[PET-MAD-S 1.6 (machine-learned potential)] BaSrPb2Te4 (P2/m): lowest optical phonon frequency at Γ (imaginary shown as negative) = 34.25 cm⁻¹
[DFT (PBEsol)] Zn2GeO4 (R-3), -3% uniaxial strain along [0001], other dimensions held: lowest optical phonon frequency at Γ (imaginary shown as negative) = 58.13 cm⁻¹
[PET-MAD-S 1.6 (machine-learned potential)] Ti4ZrC4 (I4/m): lowest optical phonon frequency at Γ (imaginary shown as negative) = 148.8 cm⁻¹
[EAM (force field)] CoPt2Cu5 (I4/mmm): lowest optical phonon frequency at Γ (imaginary shown as negative) = 88.69 cm⁻¹
[CHGNet 0.3.0 (machine-learned potential)] Mg3MnN2O (P4/mmm): lowest optical phonon frequency at Γ (imaginary shown as negative) = -81.74 cm⁻¹
[DFT (PBEsol)] cubic sodium selenoantimonate (I-43m), pressure: 1.5 GPa: lowest optical phonon frequency at Γ (imaginary shown as negative) = 61.34 cm⁻¹, optical anisotropy Δn (ne − no) = 0.000
[PET-OMat-S (machine-learned potential)] Ba3Pd2Cd2 (Immm): lowest optical phonon frequency at Γ (imaginary shown as negative) = 37.39 cm⁻¹
[DFT (PBEsol)] ZnSnP14 (Pnma), [010] axis strained uniaxially by +1.5%: lowest optical phonon frequency at Γ (imaginary shown as negative) = 24.12 cm⁻¹
[PET-OMAD-S (machine-learned potential)] Y2Cu4Bi5 (I4/mmm): lowest optical phonon frequency at Γ (imaginary shown as negative) = -52.34 cm⁻¹
[rVV10] C7H7N5O2S (P-1): lowest optical phonon frequency at Γ (imaginary shown as negative) = 36.58 cm⁻¹
[DFT (PBEsol)] La2CuN3 (Immm): lowest optical phonon frequency at Γ (imaginary shown as negative) = 114.6 cm⁻¹
[EAM (force field)] FeCo2Ni9 (P4/mmm): lowest optical phonon frequency at Γ (imaginary shown as negative) = 109.6 cm⁻¹
[PET-OMat-S (machine-learned potential)] Ba3Ge2Si2 (Immm): lowest optical phonon frequency at Γ (imaginary shown as negative) = 30.71 cm⁻¹
[SevenNet-0 (machine-learned potential)] Mn2IrN (P-6m2): lowest optical phonon frequency at Γ (imaginary shown as negative) = 55.40 cm⁻¹
[N12] LaPt2Zn2 (I4/mmm): lowest optical phonon frequency at Γ (imaginary shown as negative) = 69.97 cm⁻¹
[r²SCAN+rVV10] C8H32B6CrO2 (P21/c) (remark: not the ground state): lowest optical phonon frequency at Γ (imaginary shown as negative) = 28.91 cm⁻¹
[DFT-LDA] Na2TlNbO4 (I-42m): lowest optical phonon frequency at Γ (imaginary shown as negative) = 48.40 cm⁻¹
[PET-OMat-S (machine-learned potential)] Hg5CdS3Se3 (P3m1): lowest optical phonon frequency at Γ (imaginary shown as negative) = 17.49 cm⁻¹
[PET-OMat-S (machine-learned potential)] Rh5Ni4 (C2/m): lowest optical phonon frequency at Γ (imaginary shown as negative) = 102.9 cm⁻¹
[PET-OMat-S (machine-learned potential)] Sr3FeRuO8 (R3m): lowest optical phonon frequency at Γ (imaginary shown as negative) = -139.5 cm⁻¹
[HSE06 hybrid DFT] VNi2 (I4/mmm): lowest optical phonon frequency at Γ (imaginary shown as negative) = 207.3 cm⁻¹
[PET-MAD-S 1.6 (machine-learned potential)] Cs2PbF2Br2Cl2 (Fmmm): lowest optical phonon frequency at Γ (imaginary shown as negative) = -38.51 cm⁻¹
[PET-MAD-S 1.6 (machine-learned potential)] YScN2 (R-3m): lowest optical phonon frequency at Γ (imaginary shown as negative) = 165.2 cm⁻¹
[PET-OMat-S (machine-learned potential)] In7N2P2Sb3 (R3m): lowest optical phonon frequency at Γ (imaginary shown as negative) = 19.35 cm⁻¹
[r2SCAN meta-GGA] HgAsSb (P3m1) (remark: doubtful: it relaxed to a cell whose proportions differ from the given one's by over 8%): lowest optical phonon frequency at Γ (imaginary shown as negative) = 47.56 cm⁻¹
[GFN1-xTB (tight binding)] Pb4SnSe2Te3 (Imm2): lowest optical phonon frequency at Γ (imaginary shown as negative) = -70.16 cm⁻¹
[PET-OMat-S (machine-learned potential)] RhPtNiGa (F-43m): lowest optical phonon frequency at Γ (imaginary shown as negative) = 123.8 cm⁻¹
[PET-MAD-S 1.6 (machine-learned potential)] Hg3Zn2S5 (R3m): lowest optical phonon frequency at Γ (imaginary shown as negative) = 19.23 cm⁻¹
[SevenNet-l3i5 (machine-learned potential)] FeCo2S4 (C2/m): lowest optical phonon frequency at Γ (imaginary shown as negative) = 105.6 cm⁻¹
[PET-MAD-S 1.6 (machine-learned potential)] Mg5S3Se2 (Immm): lowest optical phonon frequency at Γ (imaginary shown as negative) = 101.2 cm⁻¹
[SevenNet-0+D3(BJ) (machine-learned potential)] C7H7FO4 (P-1): lowest optical phonon frequency at Γ (imaginary shown as negative) = 20.42 cm⁻¹
[PET-MAD-S 1.6 (machine-learned potential)] Y2NBi (P4/nmm): lowest optical phonon frequency at Γ (imaginary shown as negative) = 50.68 cm⁻¹